Formula	Symmetry	Theory	Formation energy [eV/atom]
Cu2SnI4	C2/m, #12	r²SCAN+rVV10	-0.3
TlPdF4	C2/c	r2SCAN	-1.7
Ca5P3	P63/mcm, #193	r2SCAN	-1.3
Cs2RbOs3O12	R-3m, #166	r2SCAN	-1.4
Pa6BCl15	Im-3m, #229	r²SCAN+rVV10	-2.0
CuZnW2O8	P1, #1	r2SCAN	-2.0
LiGeS	P-3m1, #164	r2SCAN	-0.9
MgPu2Cl6	C2/m, #12	r²SCAN+rVV10	-2.2
Ca2YMn3O9	Pnma, #62	r²SCAN+U	-2.7
Y2Au2Ga3	C2/m	r2SCAN	-0.7
Ce3PuN6	P-1, #2	r2SCAN	-1.4
CdNpVO6	C2/c	r2SCAN	-2.5